DFT results

Compound; System; Functional; Remark; Result
decomposition of chemisorbed or physisorbed AlH(CH3) to surface-bound Al(CH3) and H on Al/Ru-terminated RuAl(110); -; r2SCAN+rVV10//rev-vdW-DF2; "the same calculation in rev-vdW-DF2 missed its lab check; the slab's lower magnetic state isn't used; the top lies below the separated reactants or products"; activation energy (Ea) relative to the adsorbed reactant state 0.06 eV
Zn on Hf's site near the interface of amorphous HfO2 on amorphous In3GaZn2O8; 2.5 Å into the amorphous HfO2 from interface 2, at a site bonded to 7 O; HSE06; one site in one model; "net spin magnetic moment in charge state -2 0.00 Bohr magnetons; nearest-neighbour distance of the Zn atom (Zn–O), q = -2 2.060 Å; net atomic charge on the Zn atom from IAO population analysis, charge state -2 1.53 e"